Relaxed structures from a DFT study of an adlayer of RuCp on Al/Ru-terminated RuAl(110)

They can include metastable forms and reference structures, such as a clean host or a free molecule. Learned potentials proposed many of the starting structures, and made any amorphous part.

A slab (Al56C5H5Ru57), relaxed in rev-vdW-DF2 with the first 56 atoms held:
123
Lattice="14.6617 0 0 -4.8872 12.0953 0 0 0 25" pbc="T T F"
Al 3.665 0 6
Al 10.996 0 6
Ru 1.222 0.864 6
Ru 8.553 0.864 6
Al 6.109 1.728 6
Al 13.44 1.728 6
Ru 3.665 2.592 6
Ru 10.996 2.592 6
Al 1.222 3.456 6
Al 8.553 3.456 6
Ru -1.222 4.32 6
Ru 6.109 4.32 6
Al 3.665 5.184 6
Al 10.996 5.184 6
Ru 1.222 6.048 6
Ru 8.553 6.048 6
Al -1.222 6.912 6
Al 6.109 6.912 6
Ru 3.665 7.776 6
Ru 10.996 7.776 6
Al 1.222 8.639 6
Al 8.553 8.639 6
Ru -1.222 9.503 6
Ru 6.109 9.503 6
Al -3.665 10.367 6
Al 3.665 10.367 6
Ru 1.222 11.231 6
Ru 8.553 11.231 6
Al 0 0 8.116
Al 7.331 0 8.116
Ru 4.887 0.864 8.116
Ru 12.218 0.864 8.116
Al 2.444 1.728 8.116
Al 9.774 1.728 8.116
Ru 0 2.592 8.116
Ru 7.331 2.592 8.116
Al 4.887 3.456 8.116
Al 12.218 3.456 8.116
Ru 2.444 4.32 8.116
Ru 9.774 4.32 8.116
Al 0 5.184 8.116
Al 7.331 5.184 8.116
Ru -2.444 6.048 8.116
Ru 4.887 6.048 8.116
Al 2.444 6.912 8.116
Al 9.774 6.912 8.116
Ru 0 7.776 8.116
Ru 7.331 7.776 8.116
Al -2.444 8.639 8.116
Al 4.887 8.639 8.116
Ru 2.444 9.503 8.116
Ru 9.774 9.503 8.116
Al 0 10.367 8.116
Al 7.331 10.367 8.116
Ru -2.444 11.231 8.116
Ru 4.887 11.231 8.116
Al 13.485 1.762 10.143
Al 3.62 10.334 10.143
Al 3.665 0 10.197
Al 10.996 0 10.195
Ru 1.231 0.861 10.208
Al 6.113 1.724 10.207
Ru 3.664 2.588 10.207
Al 8.553 3.45 10.21
Al 1.219 3.455 10.218
Ru -1.223 4.334 10.209
Ru 6.106 4.317 10.208
Al 3.661 5.176 10.207
Al 10.996 5.179 10.208
Ru 1.222 6.048 10.21
Ru 8.553 6.048 10.207
Al -1.217 6.919 10.207
Al 6.109 6.916 10.209
Ru 3.666 7.761 10.209
Ru 10.999 7.778 10.208
Al 1.224 8.64 10.218
Al 8.553 8.645 10.209
Ru -1.22 9.508 10.207
Al -3.669 10.372 10.206
Ru 1.213 11.235 10.208
Ru 8.568 0.849 10.26
Ru 11.003 2.571 10.263
Ru 6.103 9.524 10.262
Ru 8.537 11.246 10.26
Al 7.274 0.023 12.338
Ru 4.856 0.858 12.303
Ru 12.298 0.923 12.271
Al 2.417 1.746 12.339
Ru -0.036 2.577 12.314
Ru 7.298 2.612 12.307
Al 4.857 3.445 12.34
Al 12.202 3.519 12.343
Ru 2.431 4.328 12.305
Ru 9.748 4.351 12.304
Al -0.005 5.175 12.345
Al 7.311 5.182 12.345
Ru 4.879 6.024 12.304
Ru -2.436 6.071 12.304
Al 2.448 6.922 12.346
Al 9.794 6.915 12.344
Ru 7.357 7.747 12.304
Ru 0.012 7.769 12.306
Al 4.903 8.576 12.342
Al -2.414 8.651 12.34
Ru 2.479 9.52 12.314
Ru 9.807 9.484 12.307
Al 0.026 10.35 12.34
Ru -2.413 11.238 12.302
Ru 4.806 11.171 12.272
Al -4.831 12.074 12.339
Al 9.734 1.776 12.434
Al 7.37 10.322 12.433
Ru 10.991 0.004 14.056
C 10.537 1.142 15.939
H 10.121 2.147 15.924
C 11.926 0.808 15.97
H 12.755 1.511 15.953
H 5.558 9.876 15.98
C 5.81 10.934 15.979
H 8.063 10.905 15.95
C 7.141 11.481 15.956
H 3.807 11.94 15.97
C 4.891 12.016 15.976

A slab (Al56C5H5Ru57), relaxed in rev-vdW-DF2 with the first 56 atoms held:
123
Lattice="14.6617 0 0 -4.8872 12.0953 0 0 0 25" pbc="T T F"
Al 3.665 0 6
Al 10.996 0 6
Ru 1.222 0.864 6
Ru 8.553 0.864 6
Al 6.109 1.728 6
Al 13.44 1.728 6
Ru 3.665 2.592 6
Ru 10.996 2.592 6
Al 1.222 3.456 6
Al 8.553 3.456 6
Ru -1.222 4.32 6
Ru 6.109 4.32 6
Al 3.665 5.184 6
Al 10.996 5.184 6
Ru 1.222 6.048 6
Ru 8.553 6.048 6
Al -1.222 6.912 6
Al 6.109 6.912 6
Ru 3.665 7.776 6
Ru 10.996 7.776 6
Al 1.222 8.639 6
Al 8.553 8.639 6
Ru -1.222 9.503 6
Ru 6.109 9.503 6
Al -3.665 10.367 6
Al 3.665 10.367 6
Ru 1.222 11.231 6
Ru 8.553 11.231 6
Al 0 0 8.116
Al 7.331 0 8.116
Ru 4.887 0.864 8.116
Ru 12.218 0.864 8.116
Al 2.444 1.728 8.116
Al 9.774 1.728 8.116
Ru 0 2.592 8.116
Ru 7.331 2.592 8.116
Al 4.887 3.456 8.116
Al 12.218 3.456 8.116
Ru 2.444 4.32 8.116
Ru 9.774 4.32 8.116
Al 0 5.184 8.116
Al 7.331 5.184 8.116
Ru -2.444 6.048 8.116
Ru 4.887 6.048 8.116
Al 2.444 6.912 8.116
Al 9.774 6.912 8.116
Ru 0 7.776 8.116
Ru 7.331 7.776 8.116
Al -2.444 8.639 8.116
Al 4.887 8.639 8.116
Ru 2.444 9.503 8.116
Ru 9.774 9.503 8.116
Al 0 10.367 8.116
Al 7.331 10.367 8.116
Ru -2.444 11.231 8.116
Ru 4.887 11.231 8.116
Al 13.485 1.762 10.142
Al 3.62 10.333 10.143
Al 3.665 0 10.197
Al 10.997 0 10.194
Ru 1.231 0.861 10.208
Al 6.113 1.724 10.206
Ru 3.664 2.588 10.207
Al 8.552 3.45 10.209
Al 1.219 3.455 10.218
Ru -1.223 4.334 10.209
Ru 6.106 4.317 10.208
Al 3.66 5.176 10.207
Al 10.996 5.179 10.208
Ru 1.222 6.048 10.21
Ru 8.553 6.048 10.207
Al -1.217 6.919 10.207
Al 6.109 6.916 10.208
Ru 3.666 7.761 10.209
Ru 10.999 7.778 10.208
Al 1.224 8.64 10.218
Al 8.553 8.645 10.209
Ru -1.22 9.508 10.207
Al -3.669 10.371 10.207
Ru 1.213 11.235 10.208
Ru 8.568 0.849 10.26
Ru 11.002 2.571 10.262
Ru 6.103 9.524 10.262
Ru 8.537 11.246 10.259
Al 7.274 0.022 12.339
Ru 4.856 0.858 12.302
Ru 12.3 0.924 12.271
Al 2.417 1.746 12.339
Ru -0.036 2.576 12.314
Ru 7.297 2.612 12.306
Al 4.857 3.445 12.34
Al 12.202 3.52 12.342
Ru 2.431 4.328 12.306
Ru 9.747 4.351 12.304
Al -0.005 5.174 12.346
Al 7.311 5.181 12.345
Ru 4.879 6.025 12.304
Ru -2.437 6.071 12.305
Al 2.448 6.921 12.345
Al 9.794 6.915 12.345
Ru 7.357 7.746 12.304
Ru 0.012 7.768 12.305
Al 4.902 8.577 12.343
Al -2.414 8.651 12.34
Ru 2.479 9.519 12.313
Ru 9.806 9.484 12.307
Al 0.026 10.35 12.34
Ru -2.413 11.238 12.302
Ru 4.807 11.172 12.27
Al -4.83 12.073 12.339
Al 9.734 1.776 12.433
Al 7.369 10.322 12.433
Ru 10.994 0.009 14.055
C 10.071 0.815 15.936
H 9.26 1.54 15.919
H 4.099 10.941 15.95
C 11.473 1.125 15.974
H 11.905 2.123 15.968
H 6.582 9.859 15.95
C 6.345 10.921 15.956
C 5.037 11.489 15.968
H 8.383 11.881 15.98
C 7.303 11.995 15.979

A slab (Al56C10H10Ru58), relaxed in rev-vdW-DF2 with the first 56 atoms held:
134
Lattice="14.6617 0 0 -4.8872 12.0953 0 0 0 25" pbc="T T F"
Al 3.665 0 6
Al 10.996 0 6
Ru 1.222 0.864 6
Ru 8.553 0.864 6
Al 6.109 1.728 6
Al 13.44 1.728 6
Ru 3.665 2.592 6
Ru 10.996 2.592 6
Al 1.222 3.456 6
Al 8.553 3.456 6
Ru -1.222 4.32 6
Ru 6.109 4.32 6
Al 3.665 5.184 6
Al 10.996 5.184 6
Ru 1.222 6.048 6
Ru 8.553 6.048 6
Al -1.222 6.912 6
Al 6.109 6.912 6
Ru 3.665 7.776 6
Ru 10.996 7.776 6
Al 1.222 8.639 6
Al 8.553 8.639 6
Ru -1.222 9.503 6
Ru 6.109 9.503 6
Al -3.665 10.367 6
Al 3.665 10.367 6
Ru 1.222 11.231 6
Ru 8.553 11.231 6
Al 0 0 8.116
Al 7.331 0 8.116
Ru 4.887 0.864 8.116
Ru 12.218 0.864 8.116
Al 2.444 1.728 8.116
Al 9.774 1.728 8.116
Ru 0 2.592 8.116
Ru 7.331 2.592 8.116
Al 4.887 3.456 8.116
Al 12.218 3.456 8.116
Ru 2.444 4.32 8.116
Ru 9.774 4.32 8.116
Al 0 5.184 8.116
Al 7.331 5.184 8.116
Ru -2.444 6.048 8.116
Ru 4.887 6.048 8.116
Al 2.444 6.912 8.116
Al 9.774 6.912 8.116
Ru 0 7.776 8.116
Ru 7.331 7.776 8.116
Al -2.444 8.639 8.116
Al 4.887 8.639 8.116
Ru 2.444 9.503 8.116
Ru 9.774 9.503 8.116
Al 0 10.367 8.116
Al 7.331 10.367 8.116
Ru -2.444 11.231 8.116
Ru 4.887 11.231 8.116
Al 3.707 0.035 10.135
Al 13.482 1.756 10.148
Al 8.508 8.61 10.146
Al 3.624 10.333 10.136
Al 11.003 -0.001 10.196
Al 6.11 1.725 10.213
Ru 3.662 2.603 10.205
Al 1.217 3.45 10.218
Al 8.547 3.442 10.207
Ru -1.223 4.335 10.204
Ru 6.106 4.319 10.207
Al 3.665 5.184 10.205
Al 10.996 5.185 10.205
Ru 1.224 6.049 10.207
Ru 8.553 6.032 10.205
Al -1.217 6.925 10.208
Al 6.113 6.918 10.218
Ru 3.668 7.765 10.205
Al 1.22 8.643 10.213
Al -3.672 10.37 10.194
Ru 1.221 11.231 10.204
Ru 1.235 0.839 10.256
Ru 8.566 0.841 10.253
Ru 10.998 2.572 10.254
Ru 10.993 7.797 10.255
Ru -1.236 9.526 10.254
Ru 6.095 9.529 10.255
Ru 8.552 11.23 10.32
Al 7.255 0.036 12.339
Ru 4.832 0.85 12.307
Ru 12.278 0.924 12.292
Al 2.403 1.802 12.346
Ru -0.059 2.598 12.313
Ru 7.283 2.623 12.304
Al 12.184 3.501 12.344
Ru 2.439 4.348 12.304
Ru 9.742 4.342 12.302
Ru -2.414 6.03 12.303
Ru 4.889 6.022 12.304
Al 9.807 6.869 12.345
Ru 0.043 7.748 12.306
Ru 7.388 7.775 12.314
Al 4.927 8.568 12.346
Ru 9.71 9.444 12.285
Ru 2.497 9.519 12.306
Al 0.074 10.333 12.342
Ru 4.785 11.169 12.267
Ru -2.34 11.294 12.267
Al 9.706 1.782 12.408
Al 4.852 3.442 12.351
Al 0.013 5.172 12.356
Al 7.315 5.2 12.357
Al 2.476 6.928 12.351
Al -2.38 8.591 12.416
Al 0.029 0.023 12.457
Al 7.296 10.353 12.46
Ru 10.912 0.102 14.068
Ru -3.608 10.3 14.062
H 8.718 1.384 15.625
H -1.53 8.987 15.748
C 9.63 0.813 15.785
H 4.017 10.784 15.81
H -1.62 11.691 15.839
C 10.949 1.367 15.94
H 11.2 2.424 15.911
C -2.425 9.596 15.852
C -2.47 11.019 15.913
C 4.838 11.491 15.896
H 0.68 0.333 16.046
H 10.602 8.049 15.966
C 10.893 9.096 15.972
C -3.841 11.405 16.009
C 11.857 0.29 16.121
C 10.02 10.212 16.075
C 6.217 11.162 16.061
H 6.615 10.154 16.153
H 8.939 10.17 16.158
H 12.931 0.378 16.255

A slab (Al56C10H10Ru58), relaxed in rev-vdW-DF2 with the first 56 atoms held:
134
Lattice="14.6617 0 0 -4.8872 12.0953 0 0 0 25" pbc="T T F"
Al 3.665 0 6
Al 10.996 0 6
Ru 1.222 0.864 6
Ru 8.553 0.864 6
Al 6.109 1.728 6
Al 13.44 1.728 6
Ru 3.665 2.592 6
Ru 10.996 2.592 6
Al 1.222 3.456 6
Al 8.553 3.456 6
Ru -1.222 4.32 6
Ru 6.109 4.32 6
Al 3.665 5.184 6
Al 10.996 5.184 6
Ru 1.222 6.048 6
Ru 8.553 6.048 6
Al -1.222 6.912 6
Al 6.109 6.912 6
Ru 3.665 7.776 6
Ru 10.996 7.776 6
Al 1.222 8.639 6
Al 8.553 8.639 6
Ru -1.222 9.503 6
Ru 6.109 9.503 6
Al -3.665 10.367 6
Al 3.665 10.367 6
Ru 1.222 11.231 6
Ru 8.553 11.231 6
Al 0 0 8.116
Al 7.331 0 8.116
Ru 4.887 0.864 8.116
Ru 12.218 0.864 8.116
Al 2.444 1.728 8.116
Al 9.774 1.728 8.116
Ru 0 2.592 8.116
Ru 7.331 2.592 8.116
Al 4.887 3.456 8.116
Al 12.218 3.456 8.116
Ru 2.444 4.32 8.116
Ru 9.774 4.32 8.116
Al 0 5.184 8.116
Al 7.331 5.184 8.116
Ru -2.444 6.048 8.116
Ru 4.887 6.048 8.116
Al 2.444 6.912 8.116
Al 9.774 6.912 8.116
Ru 0 7.776 8.116
Ru 7.331 7.776 8.116
Al -2.444 8.639 8.116
Al 4.887 8.639 8.116
Ru 2.444 9.503 8.116
Ru 9.774 9.503 8.116
Al 0 10.367 8.116
Al 7.331 10.367 8.116
Ru -2.444 11.231 8.116
Ru 4.887 11.231 8.116
Al 13.48 1.762 10.136
Al 8.595 3.485 10.149
Al 3.622 10.338 10.147
Al -1.263 12.061 10.136
Al 10.991 0.003 10.195
Ru 1.221 0.864 10.204
Al 6.114 1.726 10.195
Al 1.223 3.453 10.212
Ru -1.226 4.331 10.205
Al 3.66 5.171 10.207
Al 10.991 5.178 10.218
Ru 1.219 6.048 10.207
Ru 8.551 6.063 10.204
Al -1.222 6.912 10.205
Al 6.109 6.912 10.204
Ru 3.666 7.761 10.204
Ru 10.998 7.777 10.207
Al 1.226 8.646 10.218
Al 8.557 8.653 10.208
Ru -1.219 9.493 10.205
Al -3.667 10.371 10.213
Ru 8.552 0.864 10.32
Ru 3.679 2.571 10.253
Ru 11.009 2.567 10.255
Ru 6.112 4.3 10.254
Ru 6.106 9.525 10.254
Ru 1.209 11.257 10.255
Ru 8.538 11.253 10.254
Ru 4.782 0.802 12.27
Ru 12.319 0.928 12.271
Al 2.367 1.764 12.338
Ru -0.056 2.578 12.307
Ru 7.387 2.649 12.289
Al 12.177 3.531 12.345
Ru 9.717 4.326 12.314
Ru 2.396 4.351 12.304
Al 7.297 5.226 12.343
Ru -2.449 6.076 12.304
Ru 4.857 6.072 12.302
Ru 0.003 7.749 12.304
Ru 7.359 7.755 12.302
Al 4.919 8.601 12.343
Ru 2.499 9.502 12.314
Ru 9.818 9.475 12.305
Al 0.039 10.295 12.345
Ru -2.39 11.248 12.307
Ru 4.824 11.177 12.286
Al -4.814 12.061 12.34
Al 4.818 3.513 12.407
Al -0.036 5.169 12.35
Al 2.429 6.927 12.356
Al 9.787 6.9 12.356
Al -2.411 8.656 12.35
Al 7.395 10.316 12.411
Al 9.803 1.751 12.457
Al 2.408 12.078 12.459
Ru 6.017 1.824 14.066
Ru 6.181 12.016 14.065
H 3.551 2.296 15.7
H 8.63 11.618 15.744
C 4.615 2.119 15.834
H 5.467 4.204 15.762
H 6.754 9.668 15.796
C 5.636 3.133 15.857
C 6.561 10.735 15.877
C 7.559 11.771 15.859
C 5.246 0.857 15.988
C 11.786 0.926 15.987
H 12.256 1.905 15.981
C 5.285 11.349 16.045
H -0.134 11.984 15.987
C 10.376 0.669 16.07
C 6.659 1.083 16.09
C 6.894 2.494 16.052
H 7.856 2.995 16.109
H 4.333 10.828 16.091
H 7.412 0.308 16.208
H 9.604 1.428 16.166

A slab (Al56C10H10Ru58), relaxed in rev-vdW-DF2 with the first 56 atoms held:
134
Lattice="14.6617 0 0 -4.8872 12.0953 0 0 0 25" pbc="T T F"
Al 3.665 0 6
Al 10.996 0 6
Ru 1.222 0.864 6
Ru 8.553 0.864 6
Al 6.109 1.728 6
Al 13.44 1.728 6
Ru 3.665 2.592 6
Ru 10.996 2.592 6
Al 1.222 3.456 6
Al 8.553 3.456 6
Ru -1.222 4.32 6
Ru 6.109 4.32 6
Al 3.665 5.184 6
Al 10.996 5.184 6
Ru 1.222 6.048 6
Ru 8.553 6.048 6
Al -1.222 6.912 6
Al 6.109 6.912 6
Ru 3.665 7.776 6
Ru 10.996 7.776 6
Al 1.222 8.639 6
Al 8.553 8.639 6
Ru -1.222 9.503 6
Ru 6.109 9.503 6
Al -3.665 10.367 6
Al 3.665 10.367 6
Ru 1.222 11.231 6
Ru 8.553 11.231 6
Al 0 0 8.116
Al 7.331 0 8.116
Ru 4.887 0.864 8.116
Ru 12.218 0.864 8.116
Al 2.444 1.728 8.116
Al 9.774 1.728 8.116
Ru 0 2.592 8.116
Ru 7.331 2.592 8.116
Al 4.887 3.456 8.116
Al 12.218 3.456 8.116
Ru 2.444 4.32 8.116
Ru 9.774 4.32 8.116
Al 0 5.184 8.116
Al 7.331 5.184 8.116
Ru -2.444 6.048 8.116
Ru 4.887 6.048 8.116
Al 2.444 6.912 8.116
Al 9.774 6.912 8.116
Ru 0 7.776 8.116
Ru 7.331 7.776 8.116
Al -2.444 8.639 8.116
Al 4.887 8.639 8.116
Ru 2.444 9.503 8.116
Ru 9.774 9.503 8.116
Al 0 10.367 8.116
Al 7.331 10.367 8.116
Ru -2.444 11.231 8.116
Ru 4.887 11.231 8.116
Al 3.708 0.029 10.147
Al -1.266 6.882 10.146
Al 8.511 8.605 10.136
Al 3.707 10.402 10.136
Ru 8.549 0.875 10.205
Al 6.104 1.722 10.218
Al 13.435 1.715 10.207
Ru 3.664 2.607 10.204
Ru 10.993 2.591 10.207
Al 1.222 3.456 10.205
Al 8.552 3.456 10.205
Ru -1.221 4.305 10.204
Ru 6.111 4.321 10.207
Al 3.67 5.197 10.208
Al 11.001 5.19 10.218
Ru 8.556 6.037 10.205
Al 6.107 6.915 10.213
Al 1.215 8.641 10.195
Ru 6.109 9.503 10.204
Al -3.659 10.366 10.195
Al 6.11 12.092 10.213
Ru 1.224 0.844 10.255
Ru 1.219 6.069 10.255
Ru 3.651 7.798 10.254
Ru 10.983 7.801 10.255
Ru -1.222 9.503 10.32
Ru 1.235 11.206 10.255
Ru 8.566 11.209 10.253
Al 7.291 0.074 12.346
Ru 4.829 0.868 12.314
Ru 12.172 0.894 12.305
Al 2.41 1.773 12.344
Ru -0.031 2.613 12.302
Ru 7.327 2.619 12.304
Ru 2.474 4.301 12.303
Ru 9.778 4.293 12.304
Al 0.033 5.14 12.344
Ru -2.386 6.046 12.314
Ru 4.931 6.019 12.305
Al 9.814 6.839 12.347
Ru -0.064 7.716 12.286
Ru 7.385 7.791 12.307
Al 4.962 8.605 12.342
Ru 9.672 9.441 12.267
Ru 2.546 9.566 12.267
Al 7.256 10.402 12.34
Ru 4.832 11.217 12.307
Ru -2.382 11.291 12.289
Al 14.594 0.053 12.41
Al 9.74 1.713 12.351
Al 4.901 3.443 12.356
Al 12.203 3.471 12.356
Al 7.364 5.2 12.351
Al 2.508 6.862 12.414
Al -2.478 8.623 12.46
Al 0.031 10.388 12.458
Ru 1.286 8.561 14.064
Ru -3.743 10.463 14.066
H 3.393 7.247 15.713
H 8.752 11.758 15.651
C 2.494 7.848 15.833
H 8.916 9.061 15.822
H 3.284 9.949 15.833
C 9.661 11.178 15.799
H 1.473 0.679 15.916
H 0.872 6.288 15.949
C 2.44 9.269 15.91
C 9.744 9.76 15.902
C -3.675 11.72 15.944
C 1.156 7.337 15.963
C 1.067 9.645 16.026
H -3.149 8.405 16.134
C 0.277 8.445 16.089
C -3.54 9.417 16.052
C -2.775 10.633 16.109
H 0.696 10.665 16.081
H -0.803 8.394 16.186
H -1.7 10.71 16.23

A slab (Al56C10H10Ru58), relaxed in rev-vdW-DF2 with the first 56 atoms held:
134
Lattice="14.6617 0 0 -4.8872 12.0953 0 0 0 25" pbc="T T F"
Al 3.665 0 6
Al 10.996 0 6
Ru 1.222 0.864 6
Ru 8.553 0.864 6
Al 6.109 1.728 6
Al 13.44 1.728 6
Ru 3.665 2.592 6
Ru 10.996 2.592 6
Al 1.222 3.456 6
Al 8.553 3.456 6
Ru -1.222 4.32 6
Ru 6.109 4.32 6
Al 3.665 5.184 6
Al 10.996 5.184 6
Ru 1.222 6.048 6
Ru 8.553 6.048 6
Al -1.222 6.912 6
Al 6.109 6.912 6
Ru 3.665 7.776 6
Ru 10.996 7.776 6
Al 1.222 8.639 6
Al 8.553 8.639 6
Ru -1.222 9.503 6
Ru 6.109 9.503 6
Al -3.665 10.367 6
Al 3.665 10.367 6
Ru 1.222 11.231 6
Ru 8.553 11.231 6
Al 0 0 8.116
Al 7.331 0 8.116
Ru 4.887 0.864 8.116
Ru 12.218 0.864 8.116
Al 2.444 1.728 8.116
Al 9.774 1.728 8.116
Ru 0 2.592 8.116
Ru 7.331 2.592 8.116
Al 4.887 3.456 8.116
Al 12.218 3.456 8.116
Ru 2.444 4.32 8.116
Ru 9.774 4.32 8.116
Al 0 5.184 8.116
Al 7.331 5.184 8.116
Ru -2.444 6.048 8.116
Ru 4.887 6.048 8.116
Al 2.444 6.912 8.116
Al 9.774 6.912 8.116
Ru 0 7.776 8.116
Ru 7.331 7.776 8.116
Al -2.444 8.639 8.116
Al 4.887 8.639 8.116
Ru 2.444 9.503 8.116
Ru 9.774 9.503 8.116
Al 0 10.367 8.116
Al 7.331 10.367 8.116
Ru -2.444 11.231 8.116
Ru 4.887 11.231 8.116
Al 13.482 1.755 10.145
Al -1.264 6.885 10.145
Al 3.665 10.367 10.089
Ru 1.23 0.859 10.203
Al 6.114 1.72 10.206
Ru 3.664 2.589 10.203
Al 1.219 3.46 10.214
Al 8.555 3.456 10.208
Ru -1.222 4.32 10.207
Ru 6.109 4.32 10.205
Al 3.663 5.183 10.208
Al 10.999 5.18 10.214
Ru 8.554 6.051 10.203
Al 6.104 6.919 10.206
Ru 10.988 7.781 10.203
Al 1.226 8.643 10.202
Al 8.55 8.645 10.2
Al -3.665 10.367 10.201
Al -1.219 12.09 10.2
Al 6.105 12.092 10.202
Ru 8.569 0.862 10.256
Ru 11.002 2.57 10.261
Ru 1.216 6.069 10.261
Ru 3.649 7.777 10.256
Ru -1.203 9.492 10.254
Ru 6.108 9.52 10.255
Ru 1.223 11.215 10.255
Ru 8.534 11.243 10.254
Ru 4.842 0.889 12.302
Ru 12.277 0.921 12.273
Al 2.406 1.733 12.349
Ru -0.033 2.564 12.31
Ru 7.309 2.629 12.307
Al 4.878 3.451 12.348
Ru 2.454 4.295 12.302
Ru 9.764 4.345 12.302
Al 7.34 5.189 12.348
Ru 4.909 6.011 12.307
Ru -2.411 6.076 12.31
Al 9.812 6.907 12.349
Ru -0.059 7.719 12.273
Ru 7.376 7.751 12.302
Al -2.468 8.661 12.339
Ru 9.783 9.486 12.303
Ru 2.541 9.563 12.292
Ru -2.453 11.249 12.303
Ru 4.79 11.172 12.291
Al -4.864 12.074 12.339
Al 7.269 0.075 12.354
Al 9.73 1.771 12.445
Al 12.21 3.518 12.352
Al 0.007 5.122 12.352
Al 2.487 6.87 12.445
Al 4.949 8.565 12.355
Al 7.35 10.324 12.434
Al -0.02 10.412 12.434
Ru 1.213 8.661 14.073
Ru 6.115 12.078 14.073
C 12.231 0.393 15.947
H 13.253 0.757 15.894
H -1.032 7.859 15.89
C -0.016 8.239 15.945
C 0.37 9.618 15.919
H 7.6 10.254 15.882
H -0.306 10.469 15.87
C 6.937 11.115 15.925
C 9.916 0.314 16.026
C 11.055 1.193 15.981
H 11.016 2.279 15.974
H 1.228 6.372 15.983
C 1.173 7.458 15.986
C 2.297 8.355 16.031
C 1.8 9.687 16.011
H 4.901 10.167 16.018
H 2.391 10.599 16.014
C 5.506 11.069 16.013
H 8.877 0.632 16.055
H 3.342 8.052 16.066

A slab (Al56C15H15Ru59), relaxed in rev-vdW-DF2 with the first 56 atoms held:
145
Lattice="14.6617 0 0 -4.8872 12.0953 0 0 0 25" pbc="T T F"
Al 3.665 0 6
Al 10.996 0 6
Ru 1.222 0.864 6
Ru 8.553 0.864 6
Al 6.109 1.728 6
Al 13.44 1.728 6
Ru 3.665 2.592 6
Ru 10.996 2.592 6
Al 1.222 3.456 6
Al 8.553 3.456 6
Ru -1.222 4.32 6
Ru 6.109 4.32 6
Al 3.665 5.184 6
Al 10.996 5.184 6
Ru 1.222 6.048 6
Ru 8.553 6.048 6
Al -1.222 6.912 6
Al 6.109 6.912 6
Ru 3.665 7.776 6
Ru 10.996 7.776 6
Al 1.222 8.639 6
Al 8.553 8.639 6
Ru -1.222 9.503 6
Ru 6.109 9.503 6
Al -3.665 10.367 6
Al 3.665 10.367 6
Ru 1.222 11.231 6
Ru 8.553 11.231 6
Al 0 0 8.116
Al 7.331 0 8.116
Ru 4.887 0.864 8.116
Ru 12.218 0.864 8.116
Al 2.444 1.728 8.116
Al 9.774 1.728 8.116
Ru 0 2.592 8.116
Ru 7.331 2.592 8.116
Al 4.887 3.456 8.116
Al 12.218 3.456 8.116
Ru 2.444 4.32 8.116
Ru 9.774 4.32 8.116
Al 0 5.184 8.116
Al 7.331 5.184 8.116
Ru -2.444 6.048 8.116
Ru 4.887 6.048 8.116
Al 2.444 6.912 8.116
Al 9.774 6.912 8.116
Ru 0 7.776 8.116
Ru 7.331 7.776 8.116
Al -2.444 8.639 8.116
Al 4.887 8.639 8.116
Ru 2.444 9.503 8.116
Ru 9.774 9.503 8.116
Al 0 10.367 8.116
Al 7.331 10.367 8.116
Ru -2.444 11.231 8.116
Ru 4.887 11.231 8.116
Al 13.479 1.754 10.143
Al -1.268 6.881 10.148
Al 3.669 10.37 10.094
Al -1.258 12.059 10.149
Al 10.989 0 10.203
Ru 1.222 0.863 10.2
Al 6.111 1.716 10.196
Ru 3.678 2.573 10.246
Al 1.222 3.457 10.206
Al 8.602 3.488 10.15
Ru -1.223 4.318 10.203
Ru 6.119 4.296 10.249
Al 3.664 5.177 10.207
Al 10.996 5.179 10.22
Ru 8.555 6.064 10.2
Al 6.106 6.914 10.199
Ru 3.649 7.776 10.249
Ru 10.986 7.78 10.202
Al 1.226 8.648 10.2
Al 8.553 8.65 10.202
Ru -1.203 9.479 10.248
Ru 6.111 9.519 10.248
Al -3.663 10.369 10.208
Ru 8.536 11.248 10.249
Ru 8.553 0.876 10.31
Ru 11.012 2.567 10.251
Ru 1.213 6.07 10.257
Ru 1.22 11.233 10.312
Ru 4.793 0.824 12.297
Ru 12.298 0.918 12.279
Al 2.374 1.745 12.345
Ru -0.041 2.571 12.306
Ru 7.392 2.655 12.281
Ru 2.414 4.316 12.298
Ru 9.75 4.329 12.312
Al 7.339 5.221 12.336
Ru -2.432 6.075 12.309
Ru 4.898 6.051 12.299
Ru -0.057 7.709 12.274
Ru 7.365 7.753 12.302
Al -2.461 8.66 12.345
Ru 2.538 9.548 12.295
Ru 9.796 9.482 12.302
Ru 4.814 11.177 12.302
Ru -2.429 11.254 12.311
Al -4.844 12.068 12.338
Al 4.83 3.507 12.4
Al 12.198 3.519 12.353
Al -0.028 5.127 12.351
Al 2.484 6.869 12.444
Al 9.799 6.902 12.359
Al 4.948 8.588 12.352
Al -0.023 10.349 12.447
Al 7.376 10.313 12.412
Al 7.305 0.033 12.478
Al 9.803 1.752 12.455
Ru 6.008 1.868 14.087
Ru 1.259 8.602 14.084
Ru 6.182 11.997 14.086
H 5.428 4.409 15.518
C 5.655 3.366 15.732
H 8.601 11.248 15.669
H 3.612 2.417 15.77
H 1.91 6.281 15.827
H 6.473 9.587 15.792
C 7.569 11.554 15.823
C 4.689 2.309 15.873
C 6.953 2.816 15.944
H 7.892 3.361 15.892
H -0.664 7.116 15.851
C 1.572 7.312 15.905
C 0.215 7.75 15.93
C 6.435 10.67 15.885
C 11.988 0.791 15.981
H 12.595 1.692 15.955
C 2.422 8.467 16.017
H 3.509 8.455 16.025
C 0.22 9.176 15.992
H -0.661 9.815 15.994
C 10.561 0.741 16.109
C 5.393 1.106 16.144
C 1.587 9.617 16.071
H 1.916 10.65 16.122
C 5.269 11.461 16.092
C 6.796 1.413 16.157
H 9.909 1.602 16.229
H 4.254 11.084 16.167
H 4.947 0.126 16.29
H 7.603 0.707 16.333
